Formula & Case & Method & Remark & Interface distance d from the film's terminal cations to the electrode's first atomic layer [angstrom] & Rumpling of the electrode's first atomic plane [angstrom] & Bader charge per unit area of the electrode half nearer the interface [e/nm²] & Mean O Bader charge (outermost O sites of the film) [e] & max. height of film O above the film's terminating cation layer [angstrom] \\
\hline
a shorted capacitor of polar (Pca21) Hf0.5Zr0.5O2 (111) between Ru(0001) electrodes & 6 cation planes thick, ordered alloy, hcp Ru strained to fit the film, abrupt single-domain model, polarization counted from cubic fluorite, with 1/2 F added for each outermost cation at its top interface, polarized away from the top interface, at the interface that the polarization points toward & r2SCAN+rVV10 & not checked against measurements & 2.80 & 0.16 & -0.78 & -1.27 & 0.79 \\